First-principles data

r²SCAN run on TmPtP [P-6m2, #187] finished: colour CIELAB (L*) = 71, colour CIELAB (a*) = 2, colour CIELAB (b*) = 7, colour CIELAB (C*) = 7
r²SCAN run on HfRhAuZn [I-4m2, #119] finished: colour CIELAB (L*) = 79, colour CIELAB (a*) = -3, colour CIELAB (b*) = 7, colour CIELAB (C*) = 8
r²SCAN run on SrGe5 [Imma, #74] finished: colour CIELAB (L*) = 83, colour CIELAB (a*) = 0.00, colour CIELAB (b*) = 0.00, colour CIELAB (C*) = 0.00
r²SCAN run on HfNbNiGe2 [C2/m, #12] finished: colour CIELAB (L*) = 76, colour CIELAB (a*) = -1, colour CIELAB (b*) = 2, colour CIELAB (C*) = 2
r²SCAN run on ordered Hf0.5Ti0.5P [P6_3mc, #186] finished: colour CIELAB (L*) = 75, colour CIELAB (a*) = 2, colour CIELAB (b*) = 5, colour CIELAB (C*) = 5
r²SCAN run on Sc2NTe [R-3m] finished: colour CIELAB (L*) = 66, colour CIELAB (a*) = -1, colour CIELAB (b*) = -1, colour CIELAB (C*) = 1
r²SCAN run on Hf2MoAg [P4/mmm, #123] finished: colour CIELAB (L*) = 73, colour CIELAB (a*) = 5, colour CIELAB (b*) = 0.00, colour CIELAB (C*) = 5
r²SCAN run on Mg4ZrPt15 [P4/mmm, #123] finished: colour CIELAB (L*) = 84, colour CIELAB (a*) = -3, colour CIELAB (b*) = 1, colour CIELAB (C*) = 3
r²SCAN run on MnAgAuAl [F-43m, #216] finished: colour CIELAB (L*) = 71, colour CIELAB (a*) = 20, colour CIELAB (b*) = -2, colour CIELAB (C*) = 20
r²SCAN run on Ni2InAs [Pbcm] finished: colour CIELAB (L*) = 79, colour CIELAB (a*) = 2, colour CIELAB (b*) = 6, colour CIELAB (C*) = 6
r²SCAN run on La2NiAl6Si4 [R-3m, #166] finished: colour CIELAB (L*) = 74, colour CIELAB (a*) = 2, colour CIELAB (b*) = -1, colour CIELAB (C*) = 3
r²SCAN run on Ca2AuZn3Ge4 [P-4m2] finished: colour CIELAB (L*) = 75, colour CIELAB (a*) = 3, colour CIELAB (b*) = -4, colour CIELAB (C*) = 5
r²SCAN run on Ir2In2Ga [Ibam, #72] finished: colour CIELAB (L*) = 72, colour CIELAB (a*) = 1, colour CIELAB (b*) = 5, colour CIELAB (C*) = 5
r²SCAN run on Ca2Ir2InAl3 [Cm, #8] finished: colour CIELAB (L*) = 77, colour CIELAB (a*) = 6, colour CIELAB (b*) = 8, colour CIELAB (C*) = 10
r²SCAN run on MoRh4Ir [Cmmm, #65] finished: colour CIELAB (L*) = 89, colour CIELAB (a*) = 0.00, colour CIELAB (b*) = 2, colour CIELAB (C*) = 2
r²SCAN run on NH4AgBr3 [P-4m2, #115] finished: colour CIELAB (L*) = 47, colour CIELAB (a*) = 13, colour CIELAB (b*) = 60, colour CIELAB (C*) = 62